With ωB97M-V//r2SCAN+rVV10, we obtain for the reaction N-H* + GeH4 → N-GeH3* + H2 on a-Si2N2O surface with 1.7 NH2 nm⁻², 3.4 OH nm⁻² and 3.4 NH nm⁻² (slab cell with a surface area of 1.18 nm²) (remark: not checked against measurements; its edge-sharing tetrahedra may be unusually reactive; one patch of a glass that a learned potential made; the slab has a lower form) a reaction energy (from the separated reactants to the adsorbed products) of -0.03 eV, a reaction energy (from the separated reactants to the separated products) of 0.06 eV and a desorption energy of the gaseous product of 0.08 eV.

With optB88-vdW//r2SCAN+rVV10, we obtain for the reaction Ru(tmm)(CO)3 → Ru(tmm)(CO)2* + CO* (Ru(tmm)(CO)3 = tricarbonyl(trimethylenemethane)ruthenium) at a full inhibitor layer of aniline (bound by aniline → C6H6N* + ½ H2; 2.6 per nm²), less one molecule per cell, on clean (110) surface of molybdenum (slab cell with a surface area of 1.54 nm²) (remark: not checked against measurements) a reaction energy (from the separated reactants to the adsorbed products) of -3.36 eV.

Calculations on the reaction HfCp2Me2 → Hf(C5H5)2Me* + Me* (HfCp2Me2 = bis(cyclopentadienyl)dimethylhafnium) on clean (110) surface of tungsten (slab cell with a surface area of 1.13 nm²) with RPBE//r2SCAN+rVV10 (remark: not checked against measurements) yield a reaction energy (from the separated reactants to the adsorbed products) of -0.18 eV.

With ωB97M-V//r2SCAN+rVV10 with a CCSD(T) cluster correction, we obtain for the reaction C2H5* → H* + C2H4(g) (β-hydride elimination; the group's β H atom goes to the Si atom that bore the alkyl) at the two atoms of one dimer (Si-C2H5 and Si-H) on otherwise hydrogen-terminated Si(001) 2x1 surface (lateral cell area of 2.36 nm²) (remark: not checked against measurements) a reaction energy (to the separated products) of 1.58 eV, a reaction energy (to the adsorbed products, before desorption) of 1.41 eV and a desorption energy of the gaseous product of 0.17 eV.

With rev-vdW-DF2//r2SCAN+rVV10, we obtain for the etch step *AlCl + *Cl → AlCl2(g) (the Al is an adatom, and takes Cl from the terrace) on (110) NiAl with 4.3 Cl nm⁻² on its terrace (A = 0.92 nm² per surface cell) (remark: not checked against measurements; the open-shell product is less sure) a reaction energy (to the separated products) of 2.63 eV and a desorption energy of the gaseous product of 3.10 eV.

Calculations on the reaction Ru(CH3C(CH2)CC(CH2)CH3)(EtCp)* → Ru(EtCp)* + CH3C(CH2)CC(CH2)CH3* on Ru(10-11) with optB88-vdW//rev-vdW-DF2 (remark: this method puts whole depositions too far uphill) yield a reaction energy (each species adsorbed separately) of -0.84 eV.

With RPBE//rev-vdW-DF2, we obtain for the dissociation of adsorbed RuF2 into adsorbed RuF and adsorbed F on the Ru/Si-terminated (110) surface of CsCl-type RuSi (remark: this method puts whole depositions too far uphill) a reaction energy (each species adsorbed separately) of -1.04 eV.

With r2SCAN+rVV10//rev-vdW-DF2, we obtain for HF* + * → F* + H* on Al/Co-terminated CoAl(110), with * a surface site (remark: not checked against measurements; the slab's lower magnetic state isn't used) a reaction energy (each species adsorbed separately) of -1.61 eV.

With r2SCAN on r2SCAN+rVV10 geometries, we obtain for the reaction Si-OH + HCl → Si-Cl + H2O of one molecule with one Si-OH bond in a-SiO2 with OH:Si = 1:6 (Si36O75H6 cell) (scissile bond 1.61 Å, one site picked for a low-lying TS, Si reaction center bound to 4 O, departing O bound to 1 H and 1 Si at 125° from the scissile bond) (remark: the same calculation in r2SCAN+rVV10 missed its lab check on reaction energies; the glass is a bond-switching model) a reaction energy (from the free gas and the empty glass, with the by-product removed to the gas, negative if favourable) of 0.47 eV.

With RPBE//rev-vdW-DF2, we obtain for the reaction Zn(iPr-amd)* → Zn* + iPr-amd* on Co(0001) (iPr-amd: N,N'-diisopropylacetamidinate) (remark: this method puts whole depositions too far uphill) a reaction energy (each species adsorbed separately) of -0.06 eV.

Calculations on the reaction N-H* + RuCpEt(CO)2 → N-RuEt(CO)2* + CpH (RuCpEt(CO)2 = dicarbonyl(cyclopentadienyl)(ethyl)ruthenium) at a full inhibitor layer of acetylacetone (enol) (bound by Hacac + NH2* → C5H7O2* + NH3; 3.4 per nm²), less one molecule per cell, on NH2/NH-terminated amorphous Si3N4 (4.3 NH2/nm², 4.3 NH/nm²) (slab cell with a surface area of 1.16 nm²) with optB88-vdW//r2SCAN+rVV10 (remark: not checked against measurements; its edge-sharing tetrahedra may be unusually reactive; one patch of a glass that a learned potential made; the separated products may be too high; the slab has a lower form) yield a reaction energy (from the separated reactants to the separated products) of 1.60 eV.

Calculations on the reaction SiH3OCH(CH3)2* → CH3CH(CH3)O* + SiH3* on Si-terminated C54-TiSi2(111) with r2SCAN+rVV10//rev-vdW-DF2 (remark: not checked against measurements) yield a reaction energy (each species adsorbed separately) of -0.17 eV.

Calculations on Ti(C2H5)(CH3)Cl2* -> Ti(C2H4)(CH3)Cl2* + H* on γ-TiAl(110) with Al termination with RPBE//rev-vdW-DF2 (remark: this method puts whole depositions too far uphill) yield a reaction energy (each species adsorbed separately) of 0.27 eV.

Calculations on the reaction HfCl3* → HfCl2* + Cl* (further dissociation; following HfCl4 → HfCl3* + Cl*; the grafted Hf is bonded to two O of the surface) on bare HfO2(-111) slab of the monoclinic polymorph (lateral cell area of 1.31 nm²) with r2SCAN+rVV10 (remark: not checked against measurements; the initial surface has a lower form) yield a reaction energy of 0.35 eV and a reaction energy (to the product, at the best site found) of 0.27 eV.

With RPBE//r2SCAN+rVV10, we obtain for the reaction O-H* + MoO2Cl2 → O-MoO2Cl* + HCl (first ligand exchange) on bixbyite In2O3(111) with a bridging hydroxyl coverage of 3.4 OH/nm² (lateral cell area of 1.78 nm²) (remark: not checked against measurements) a reaction energy (from the separated reactants to the separated products) of -0.28 eV, a reaction energy (from the separated reactants to the separated products, at the best site found) of -0.26 eV, a reaction energy (from the separated reactants to the adsorbed products, before desorption) of -0.11 eV and a desorption energy of the gaseous product of -0.18 eV.

Calculations on the reaction Nb(CO)4* → Nb(CO)3* + CO* on Si-terminated NbSi2(10-12) with r2SCAN+rVV10//rev-vdW-DF2 (remark: this method puts whole depositions too far uphill; the surface itself rearranges) yield a reaction energy (each species adsorbed separately) of -0.37 eV.